According to HSE12, CoRu2Ni2 (No. 107) (remark: doubtful) has a net magnetic moment μ of 1.46 Bohr magnetons per atom.